First-principles data

formula, case, functional, remark, result
"aminated monoclinic HfO2(001), with 3.8 bridging NH2 and 3.8 bridging OH per nm², then modified (NH2 replaced by Cl: 3.8 per nm²)", "recoil ejection of HfCl from the surface, kick along the outward normal to the group HfCl as a whole with ligands that it shared with its neighbours, which has 5 Hf-O and 1 Cl-Hf bonds to the surface and whose Hf lies 2.26 Å below the highest atom, 1.06 nm² cell at 0 K, one trajectory after a recoil of 14.53 eV", r²SCAN molecular dynamics, "may be off, as the trajectory didn't conserve energy well", emission angle θ with respect to the surface normal as the HfClO(OH) comes clear 20 degrees; parallel kinetic energy E_∥ of HfClO(OH) on clearing the surface 0.16 eV; ro-vibrational KE of HfClO(OH) upon detachment from the surface 1.22 eV; slab KE as the HfClO(OH) fragment clears the surface 2.85 eV; max. displacement in the slab as the HfClO(OH) group gets clear 2.23 Å
initially adsorbate-free Mo(110) slab with H added at an areal density of 10.7 nm⁻², "recoil ejection of MoH from the surface, single trajectory, E_recoil = 8.915 eV, whole-group kick of MoH (shared ligands counted) outward along the normal, 10 Mo-Mo + 2 Mo-H + 2 H-Mo anchoring bonds, Mo depth 1.06 Å below the highest atom, 0.84 nm² cell at 0 K", r²SCAN molecular dynamics, -, outgoing angle θ_out measured from the normal as the Mo gets clear of the surface 22 degrees; tangential kinetic energy of the molybdenum atom as it breaks free of the surface 0.09 eV; slab kinetic energy at the moment of Mo escape 0.41 eV; largest displacement of any substrate atom when the molybdenum atom breaks free of the surface 0.33 Å
"OH-terminated a-InGaZnO4, reconstructed, with 6.9 Br/nm² substituted for OH", "recoil ejection of ZnBr from the surface, kick along the outward normal to the group ZnBr as a whole with ligands that it shared with its neighbours, which has 2 Zn-O, 1 Zn-Br, 1 Br-In and 1 Br-Zn bonds to the surface and whose Zn lies 1.66 Å below the highest atom, 1.16 nm² cell at 0 K, one trajectory after a recoil of 4.775 eV", r²SCAN molecular dynamics, "may be off, as the trajectory didn't conserve energy well; a learned potential made the glass", emission angle θ with respect to the surface normal as the ZnBr2 comes clear 35 degrees; parallel kinetic energy E_∥ of ZnBr2 on clearing the surface 0.26 eV; ro-vibrational KE of ZnBr2 upon detachment from the surface 0.51 eV; slab KE as the ZnBr2 fragment clears the surface 0.62 eV; max. displacement in the slab as the ZnBr2 group gets clear 2.84 Å